Computed values

| crystal | symmetry | system | functional | remark | result | observed |
|---|---|---|---|---|---|---|
| (110) TaAlSi surface | Fdd2, No. 43 | - | r2SCAN | - | surface energy 2.1 J/m2 | - |
| Ba2La8Al2Sb2O3 | P4/mmm | - | r2SCAN+rVV10 | - | shear modulus 32 GPa; Young's modulus E 81 GPa | - |
| Al6TcSi16SeO48 | P1, No. 1 | - | HSE06 | - | calculated bandgap energy 3.0 eV | - |
| Ca2Zr3O8 | R-3m, No. 166 | - | r2SCAN | - | magnetization M 0.0 μB/atom | - |
| SnS2 | R-3m, No. 166 | - | r2SCAN+rVV10 | - | formation energy from the elements -0.5 eV atom⁻¹ | SnS2 (P-3m1): formation enthalpy -167 kJ/mol (298 K) |
| MgMnW3N5 | R3m | - | r2SCAN | the magnetic order is undecided | magnetization M 0.0 μB/atom | - |
| Na13Nb4O17 | P-1 | - | r2SCAN | - | shear modulus 47 GPa; Young's modulus E 117 GPa | - |
| Ag4TiGe3Te8 | R-3m, No. 166 | - | r2SCAN | - | density ρ 7.03 g/cm^3; energy relative to the most stable decomposition products 72 meV per atom; atomization energy per atom 3.03 eV atom⁻¹; D(EF) 0.38 per eV per atom | - |
| ThTeS | P-62m, No. 189 | - | r2SCAN | - | magnetization M 0.0 μB/atom | - |
| AuHf3N2 | Cmcm | - | r2SCAN | - | formation energy from the elements -1.5 eV atom⁻¹ | - |
| half-Heusler NbRhSn | - | - | r2SCANh | - | calculated minimum vertical gap between the valence and conduction bands 1.64 eV; calculated band gap in the presence of spin-orbit coupling 1.33 eV; density ρ 9.00 g/cm^3; energy relative to the most stable decomposition products -185 meV per atom | density 9.06 g/cm³ (AgAsMg type, powder, X-ray density) |
| Sc3Hf2B4N3 | P63/mmc, No. 194 | - | r2SCAN | - | shear modulus 202 GPa; Young's modulus E 468 GPa | - |
| (021) Nb4PtZn2 surface | Cmmm, No. 65 | - | r2SCAN | - | surface energy 2.2 J/m2 | - |
| La8PdTa6MoO32 | P1 | (001) surface | r2SCAN | may be polar | surface energy 1.1 J/m2 | - |
| Mg4Hf3N7 | R3, No. 146 | - | r2SCAN | - | density ρ 7.82 g/cm^3; energy relative to the most stable decomposition products 68 meV per atom; atomization energy per atom 5.73 eV atom⁻¹; D(EF) 0.37 per eV per atom | - |
| TiGe2 | Cmcm, No. 63 | - | PBEsol | - | compression modulus 119 GPa | - |
| tetragonal SnP | - | - | r2SCAN | - | magnetization M 0.0 μB/atom | - |
| Hf3SnO8 | Cmmm, No. 65 | - | r2SCAN | - | density ρ 8.69 g/cm^3; energy relative to the most stable decomposition products 49 meV per atom; atomization energy per atom 7.04 eV atom⁻¹ | - |
| Ta3C2 | R-3m, No. 166 | - | r2SCAN | - | density ρ 14.82 g/cm^3; energy relative to the most stable decomposition products 3 meV per atom; atomization energy per atom 8.48 eV atom⁻¹; D(EF) 0.24 per eV per atom | - |
| PbZn2O4 | R-3, No. 148 | - | r2SCAN | - | volume per atom 14 Å³/atom | - |
| CsRb5Mg5Br2Cl14 | I4mm, No. 107 | - | HSE06 | - | calculated minimum vertical gap between the valence and conduction bands 5.66 eV | - |
| Zn2Sc3In5Sn2O18 | P3, No. 143 | - | r2SCAN | - | Young's modulus E 199 GPa | - |
| LiSr2Mg2ScN4 | P21/m, No. 11 | - | r2SCAN | - | volume per atom 15 Å³/atom | - |
| RuIr2Zn9 | P63/mmc, No. 194 | - | r2SCAN | - | volume per atom 14 Å³/atom | - |
| Ti5Sn2O12 | P21/m, No. 11 | - | r2SCAN+U+rVV10 | - | compression modulus 30 GPa | - |
| Pd4AgHg3 | P4/mmm, No. 123 | - | r2SCAN | - | formation energy from the elements -0.2 eV atom⁻¹ | - |
| (311) NaCl-type AgI surface | - | - | r2SCAN+rVV10 | perhaps lowered by a distortion | surface energy 0.3 J/m2 | - |
| RbBa6SrBi3Te3 | R3, No. 146 | - | r2SCAN+rVV10 | - | compression modulus 26 GPa | - |
| (0001) PtSbSe2S2 surface | P3m1, No. 156 | - | r2SCAN+rVV10 | - | surface energy 0.2 J/m2 | - |
| CsAlWSi2N5 | P3m1, No. 156 | - | r2SCAN+rVV10 | - | formation energy from the elements -1.1 eV atom⁻¹ | - |
| KSr2LaGe2Se2S6 | P-1, No. 2 | spin polarisation off | r2SCAN+rVV10 | - | formation energy from the elements -1.6 eV atom⁻¹ | - |
| (211) TaFeRu2 surface | Fm-3m, No. 225 | - | r2SCAN | - | work function φ 4.1 eV | - |